BAs (F-43m), Ge_B substitutional defect at a 90° Shockley partial with B core, Burgers vector 1/6⟨112⟩, line along ⟨110⟩, glide plane (111), core structure: glide set, with the double-period reconstruction, one defect per 13.5 Å of line by HSE06 on r2SCAN geometries (remark: not checked against measurements) => thermodynamically stable defect charge state at the core, midgap Fermi level 1 e, thermodynamically stable defect charge state in bulk, midgap Fermi level 1 e